Calculated properties

compound  space group  theory  result
BrHg2P  R-3m, No. 166  DFT-PBE  volume per atom 25.0 Å^3/atom
Mg2TiGeO6  R3  GW (G0W0 from PBEsol)  calculated direct band gap 5.495 eV